With hybrid DFT (HSE06), we obtain for MnPtSe3S (space group Pm) (spins 120° spiral) a maximum local spin moment of 3.619 μ_B.